Computed values

[HSE06] SrGa2Se4 [Fddd]: computed minimum direct energy gap = 3.07 eV
[r2SCAN+D4] As1 Bi1 O4 (100) [P21/m]: ionization potential (IP) = 6.4 eV
[r2SCAN] Ba3 Ge1 K1 Se3 [I-43m]: net magnetization = 0.0 μB per atom
[derived from HSE06, and from the study of self-trapping (r2SCAN, with the carrier's self-interaction removed)] Cd1 H1 O3 P1 [R-3]: computed Eg − STH level depth = 3.15 eV
[r2SCAN+rVV10] K2 O8 P2 Zr1 [P-3]: atomic volume = 16 Å3/atom
[r2SCANh] B8 Cu16 Ga6 Mg1 S32 Zr1 [P-4]: computed E_gap with SO coupling = 1.59 eV, ρ_calc = 4.19 g/cm3, energy relative to competing phases = 29 meV per atom
[the study of doping limits (r2SCAN, against HSE06's band edges)] CsAgTe [P213]: p-type doping limit relative to the valence band maximum = -0.17 eV, EC − EF at the n-type doping limit = 0.67 eV, lower of the two doping limits, each measured into the gap from its band edge = -0.17 eV
[r2SCAN+D4] Fr3 Sb1 Te3 [Pnma]: net magnetization = 0.0 μB per atom
[G0W0 with spin-orbit coupling] HgCdZn2Te4 [I-4]: computed band gap = 1.3 eV
[r2SCAN+rVV10] O5 V2 [Fdd2]: ΔHf = -2.4 eV per atom; vs observed: O5 V2 (Pmmn): formation enthalpy -373 kcal/mol, or -2.31 eV/atom (298 K)
[r2SCAN] Br4 Li2 Sr1 (1-11) [P-1]: ionization potential (IP) = 7.5 eV
[r2SCAN+rVV10] Mg4 Se3 Te1 (110) [P-43m]: specific surface energy = 0.6 J/m2